Simulation summary

crystal	system	theory	result
abstraction reaction Ti(CH₃)Cl₃ + SiCl₃ → Ti(CH₃)Cl₂ + SiCl₄ in the gas phase	-	ωB97M-V//ωB97X-D3(BJ)	Eckart tunneling correction factor for the highest transition state at 100 °C 1; Eckart tunneling correction factor for the highest transition state at 200 °C 1; Eckart tunneling correction factor for the highest transition state at 300 °C 1; Eckart tunneling correction factor for the highest transition state at 400 °C 1
the gas-phase protolysis Ti(CH3)Cl3 + N2H4 → Ti(NH2NH)Cl3 + CH4	-	ωB97M-V//ωB97X-D3(BJ)	Eckart tunneling correction factor for the highest transition state at 100 °C 4.3; Eckart tunneling correction factor for the highest transition state at 200 °C 2.4; Eckart tunneling correction factor for the highest transition state at 300 °C 1.8; Eckart tunneling correction factor for the highest transition state at 400 °C 1.5
gas-phase reaction Ru(OH)F₄ + H₂O → Ru(OH)₂F₃ + HF	-	ωB97M-V//ωB97X-D3(BJ)	Eckart tunnelling factor for the highest TS, 100 °C, quartet pathway 1; Eckart tunnelling factor for the highest TS, 200 °C, quartet pathway 1; Eckart tunnelling factor for the highest TS, 300 °C, quartet pathway 1; Eckart tunnelling factor for the highest TS, 400 °C, quartet pathway 1
protolytic cleavage of a ligand from ScBr₃ by CH₃C(O)OH yielding Sc(CH₃C(O)O)Br₂ and HBr in the gas phase	-	ωB97M-V//ωB97X-D3(BJ)	Eckart tunneling correction factor for the highest transition state at 100 °C 1; Eckart tunneling correction factor for the highest transition state at 200 °C 1; Eckart tunneling correction factor for the highest transition state at 300 °C 1; Eckart tunneling correction factor for the highest transition state at 400 °C 1
gas-phase ligand exchange Rh(acac)(cod) + AlI3 → Rh(cod)I + Al(acac)I2	acac: acetylacetonate, cod: 1,5-cyclooctadiene	ωB97M-V//ωB97X-D3(BJ)	Eckart tunneling correction factor for the highest transition state at 100 °C 1; Eckart tunneling correction factor for the highest transition state at 200 °C 1; Eckart tunneling correction factor for the highest transition state at 300 °C 1; Eckart tunneling correction factor for the highest transition state at 400 °C 1
gas-phase oxidative addition NbCp(CO)3 + H2O → NbHCp(OH)(CO)3	-	ωB97M-V//ωB97X-D3(BJ)	Eckart tunneling correction factor for the highest transition state at 100 °C 3.4; Eckart tunneling correction factor for the highest transition state at 200 °C 2.1; Eckart tunneling correction factor for the highest transition state at 300 °C 1.7; Eckart tunneling correction factor for the highest transition state at 400 °C 1.4
the gas-phase oxidative addition Rh(Me-amd)(CO)2 + CH3OH → RhH(Me-amd)(CH3O)(CO)2	Me-amd: N,N'-dimethylacetamidinate	ωB97M-V//ωB97X-D3(BJ)	Eckart tunneling correction factor for the highest transition state at 100 °C 3.3; Eckart tunneling correction factor for the highest transition state at 200 °C 2; Eckart tunneling correction factor for the highest transition state at 300 °C 1.6; Eckart tunneling correction factor for the highest transition state at 400 °C 1.4
ligand-exchange pathway from WBr₅ + SiCl₄ to WBr₄Cl + SiBrCl₃ in the gas phase	-	ωB97M-V//ωB97X-D3(BJ)	Eckart tunneling correction factor for the highest transition state at 100 °C 1; Eckart tunneling correction factor for the highest transition state at 200 °C 1; Eckart tunneling correction factor for the highest transition state at 300 °C 1; Eckart tunneling correction factor for the highest transition state at 400 °C 1
gas-phase reaction InHF₂ + H₂ → InH₂F + HF	-	ωB97M-V//ωB97X-D3(BJ)	Eckart tunneling correction factor for the highest transition state at 100 °C 2.2; Eckart tunneling correction factor for the highest transition state at 200 °C 1.6; Eckart tunneling correction factor for the highest transition state at 300 °C 1.4; Eckart tunneling correction factor for the highest transition state at 400 °C 1.3
ligand-exchange pathway from HfH(CH₃O)₃ + SiH₄ to HfH₂(CH₃O)₂ + SiH₃OCH₃ in the gas phase	-	ωB97M-V//ωB97X-D3(BJ)	Eckart tunneling correction factor for the highest transition state at 100 °C 1; Eckart tunneling correction factor for the highest transition state at 200 °C 1; Eckart tunneling correction factor for the highest transition state at 300 °C 1; Eckart tunneling correction factor for the highest transition state at 400 °C 1
insertion CuI(g) + SiCl₂(g) → Cu(SiCl₂I)(g)	-	ωB97M-V//ωB97X-D3(BJ)	Eckart tunneling correction factor for the highest transition state at 100 °C 1; Eckart tunneling correction factor for the highest transition state at 200 °C 1; Eckart tunneling correction factor for the highest transition state at 300 °C 1; Eckart tunneling correction factor for the highest transition state at 400 °C 1
gas-phase silyl group transfer between W(CH₃)₆ and SiH₄ producing W(SiH₃)(CH₃)₅ and CH₄	-	ωB97M-V//ωB97X-D3(BJ)	Eckart tunneling correction factor for the highest transition state at 100 °C 1.4; Eckart tunneling correction factor for the highest transition state at 200 °C 1.3; Eckart tunneling correction factor for the highest transition state at 300 °C 1.2; Eckart tunneling correction factor for the highest transition state at 400 °C 1.1
gas-phase insertion MoH2(EtCp)2 + SiH2 → MoH(EtCp)2(SiH3)	-	ωB97M-V//ωB97X-D3(BJ)	Eckart tunneling correction factor for the highest transition state at 100 °C 1; Eckart tunneling correction factor for the highest transition state at 200 °C 1; Eckart tunneling correction factor for the highest transition state at 300 °C 1; Eckart tunneling correction factor for the highest transition state at 400 °C 1
the gas-phase abstraction Pt(acac)2 + NH2 → Pt(CH3C(O)CHC(CH2)O)(acac) + NH3	acac: acetylacetonate	ωB97M-V//ωB97X-D3(BJ)	Eckart tunneling correction factor for the highest transition state at 100 °C 8.2; Eckart tunneling correction factor for the highest transition state at 200 °C 3.6; Eckart tunneling correction factor for the highest transition state at 300 °C 2.4; Eckart tunneling correction factor for the highest transition state at 400 °C 1.9
the gas-phase oxidative addition Rh(EtCp) + H2O → RhH(EtCp)(OH)	-	ωB97M-V//ωB97X-D3(BJ)	Eckart tunnelling correction κ at 100 °C for the highest transition state in the singlet channel 2.7; Eckart tunnelling correction κ at 200 °C for the highest transition state in the singlet channel 1.8; Eckart tunnelling correction κ at 300 °C for the highest transition state in the singlet channel 1.5; Eckart tunnelling correction κ at 400 °C for the highest transition state in the singlet channel 1.3
gas-phase reaction VOCl₃ + H₂O₂ → VO(OOH)Cl₂ + HCl	-	ωB97M-V//ωB97X-D3(BJ)	Eckart tunneling correction factor for the highest transition state at 100 °C 1.6; Eckart tunneling correction factor for the highest transition state at 200 °C 1.3; Eckart tunneling correction factor for the highest transition state at 300 °C 1.2; Eckart tunneling correction factor for the highest transition state at 400 °C 1.2
protolytic cleavage of a ligand from RuF₅ by (CH₃)₃CNH₂ yielding Ru((CH₃)₃CNH)F₄ and HF in the gas phase	-	ωB97M-V//ωB97X-D3(BJ)	Eckart tunnelling factor for the highest TS, 100 °C, quartet pathway 1; Eckart tunnelling factor for the highest TS, 200 °C, quartet pathway 1; Eckart tunnelling factor for the highest TS, 300 °C, quartet pathway 1; Eckart tunnelling factor for the highest TS, 400 °C, quartet pathway 1
gas-phase protolysis Ti(CH3)2Cp2 + CH3OH → Ti(CH3O)(CH3)Cp2 + CH4	-	ωB97M-V//ωB97X-D3(BJ)	Eckart tunneling correction factor for the highest transition state at 100 °C 1.7; Eckart tunneling correction factor for the highest transition state at 200 °C 1.4; Eckart tunneling correction factor for the highest transition state at 300 °C 1.2; Eckart tunneling correction factor for the highest transition state at 400 °C 1.2
ligand-exchange pathway from WBr₅ + Al(CH₃)₃ to W(CH₃)Br₄ + Al(CH₃)₂Br in the gas phase	-	ωB97M-V//ωB97X-D3(BJ) (ωB97X-V for some structures)	Eckart tunneling correction factor for the highest transition state at 100 °C 1; Eckart tunneling correction factor for the highest transition state at 200 °C 1; Eckart tunneling correction factor for the highest transition state at 300 °C 1; Eckart tunneling correction factor for the highest transition state at 400 °C 1
abstraction reaction HfCl₄ + GeH₃ → HfCl₃ + GeH₃Cl in the gas phase	-	ωB97M-V//ωB97X-D3(BJ)	Eckart tunneling correction factor for the highest transition state at 100 °C 1; Eckart tunneling correction factor for the highest transition state at 200 °C 1; Eckart tunneling correction factor for the highest transition state at 300 °C 1; Eckart tunneling correction factor for the highest transition state at 400 °C 1
gas-phase protolysis MnCp2 + CH3C(O)OH → Mn(CH3C(O)O)Cp + CpH	-	ωB97M-V//ωB97X-D3(BJ)	Eckart tunneling correction factor for the highest transition state at 100 °C 1; Eckart tunneling correction factor for the highest transition state at 200 °C 1; Eckart tunneling correction factor for the highest transition state at 300 °C 1; Eckart tunneling correction factor for the highest transition state at 400 °C 1
the gas-phase protolysis TaCl4I + HI → TaCl3I2 + HCl	-	ωB97M-V//ωB97X-D3(BJ)	Eckart tunneling correction factor for the highest transition state at 100 °C 1.3; Eckart tunneling correction factor for the highest transition state at 200 °C 1.2; Eckart tunneling correction factor for the highest transition state at 300 °C 1.1; Eckart tunneling correction factor for the highest transition state at 400 °C 1.1
gas-phase reaction RuOF₄ + H₂O₂ → RuO(OOH)F₃ + HF	-	ωB97M-V//ωB97X-D3(BJ)	Eckart tunneling correction factor for the highest transition state at 100 °C 1.3; Eckart tunneling correction factor for the highest transition state at 200 °C 1.2; Eckart tunneling correction factor for the highest transition state at 300 °C 1.1; Eckart tunneling correction factor for the highest transition state at 400 °C 1.1
the gas-phase oxidative addition Ir(Me-amd)(CO)2 + CH3CH2I → Ir(Me-amd)(C2H5)I(CO)2	Me-amd: N,N'-dimethylacetamidinate	ωB97M-V//ωB97X-D3(BJ)	Eckart tunneling correction factor for the highest transition state at 100 °C 1.2; Eckart tunneling correction factor for the highest transition state at 200 °C 1.1; Eckart tunneling correction factor for the highest transition state at 300 °C 1.1; Eckart tunneling correction factor for the highest transition state at 400 °C 1